{"formula": "GeIn4S10Si", "sg": "P1", "xc": "hybrid DFT (HSE06)", "alloy formation enthalpy from the P1 parent compounds In2GeS5 and In2SiS5 [meV atom⁻¹]": 0.048}
{"formula": "Mg-V-Rh compound Mg3VRh4", "sg": "R-3m", "case": "(10-10)-oriented surface, 6.2 Å film", "xc": "HISS", "density of electronic states g(E) within roughly 0.2 eV on either side of the Fermi level [states/eV per atom]": 0.427}